{"formula": "tetragonal ScRhNi2B", "sg": "P4/mmm", "case": "neutral O_i center, 30-atom host supercell, chemical potentials taken from the elemental phases", "xc": "r2SCAN meta-GGA", "formation energy [eV]": -2.98}